Calculated properties

A surface Ir atom (bonded to 9 Ir, and to O of the adsorbate; 0.1 Å above the adsorbate-free surface's top heavy atom) beside intact adsorbed tBuOH on bare Ir(111) (coverage 0.98 per nm²) was studied in r2SCAN ΔSCF on r2SCAN+rVV10 geometries (remark: its lab check passed, but had no case like this), where its binding energy of the Ir 4f7/2 photoemission line (zero at the Fermi level, calibrated using one measured line) equals 60.61 eV, its Ir 4f7/2 core-level shift with respect to the substrate line equals -0.20 eV, its initial-state contribution to the Ir 4f7/2 core-level shift relative to the substrate peak equals -0.21 eV and its final-state component of the Ir 4f7/2 CLS (referenced to the substrate line) equals 0.01 eV.